DFT results

According to PET-MAD, by classical dynamics, monoclinic Ga4Cu6S9 (space group Cm, monoclinic) (element: Cu, temperature: 600, vacancies: 0) has an activation energy of Cu's diffusion in the perfect crystal, in dynamics under a universal potential of 0.32 eV.